{"compound": "GeSb₂SeTe₃", "system": "nanosheet, strained +0.5% along both in-plane axes", "method": "GGA-PBEsol", "remark": "doubtful", "electron affinity χ [eV]": 4.6}